| Compound | Case | Theory | Remark | Mean O–Si bond distance between adsorbate and surface [Å] | Average total Bader charge of the largest chemisorbed fragment of a molecule [e] | Dipole moment change per cell with respect to the uninhibited surface (positive end outward = positive) [e Å] |
|---|---|---|---|---|---|---|
| amorphous SiO2 with 4.1 OH per 100 Å² of surface | full inhibitor layer of 2,2,6,6-tetramethyl-3,5-heptanedione (enol) (bound by Hthd + OH* → C11H19O2* + H2O), lateral cell area 1.45 nm², 1.4 molecules per square nanometre | r²SCAN+rVV10 | one patch of a glass that a learned potential made; the full layer is unfavourable at 200 °C and 100 Pa; the slab has a lower form | 1.77 | -0.81 | 1.01 |
| Si(100)-(2×1):H with one H per dimer atom | inhibitor layer of acetylacetone (enol) (bound by Hacac + H* → C5H7O2* + H2), lateral cell area 1.18 nm², 0.8 molecules per square nanometre | r²SCAN+rVV10 | this layer may not form | 1.84 | -0.96 | 0.73 |
| amorphous Si3N4 with surface densities of 4.3 NH2 and 4.3 NH per nm² | full inhibitor layer of HCOOH (bound by HCOOH + NH2* → CHO2* + NH3), lateral cell area 1.16 nm², 4.3 molecules per square nanometre | r²SCAN+rVV10 | one patch of a glass that a learned potential made; the slab has a lower form | 1.68 | -0.86 | -1.02 |